Calculated properties

Crystal, Symmetry, System, Method, Remark, Surface energy per unit area [J/m2]
NiFe8Ga7Te8O48, C2, (0 0 1) surface, r2SCAN, -, 0.95
Nd5Te7, C2/m, (2 0 -3) surface, r2SCAN+rVV10, -, 0.63
CaTm2Se4, P2/m, (1 1 1) surface, r2SCAN, -, 0.45
Zn8ScIn8Al7O32, Fmm2, (131) surface, r2SCAN, -, 1.44
WRu3, P6_3/mmc, (10-13) surface, r2SCAN, -, 2.93
HfNb3Al2C2, P3m1, (10-10) surface, r2SCAN, -, 2.11
K2V3O8, P4bm, (101) surface, r2SCAN, may be polar, 0.65
MgZnSnO4, P4122, (001) surface, r2SCAN, -, 1.29
Lu2MgTe4, Fd-3m, (3 1 0) surface, r2SCAN+rVV10, -, 0.65
YScAl, Cmcm, (0 3 1) surface, r2SCAN+rVV10, -, 1.50
CsSmZnTe3, Cmcm, (0 1 0) surface, r2SCAN+rVV10, -, 0.30
AgHg2InSe4, I-42m, (0 0 1) surface, r2SCAN, -, 0.13
PdAu6, R-3m, (11-20) surface, PBEsol, -, 1.17
Ca2Pd6Sb, R-3m, (10-11) surface, r2SCAN, -, 1.13
inverse trirutile Cr2TeO6, -, (1 0 0) surface, r2SCAN, -, 1.55
NiRhP, P4/nmm, "(101) surface, no spin", r2SCAN, -, 1.81
Ag2CdSnSe3S, Cm, (0 0 1) surface, r2SCAN+rVV10, -, 0.34
NbBrCl4, P-1, (3 -1 2) surface, r2SCAN+rVV10, -, 0.14
AcCoC2, Amm2, "(1 0 2) surface, no spin", r2SCAN, -, 1.12
Cu2InSe3, Cc, (1 0 1) surface, r2SCAN+rVV10, -, 0.60
RuIr5, Cmmm, (1 3 1) surface, r2SCAN, -, 2.61
ZrTa5C6, C2/m, (1 3 1) surface, r2SCAN, -, 1.73
In5Bi2Te, I4/mcm, (2 1 3) surface, r2SCAN+rVV10, -, 0.46
Pd4SnSb, Pnma, (1 1 1) surface, r2SCAN, perhaps lowered by a distortion, 0.89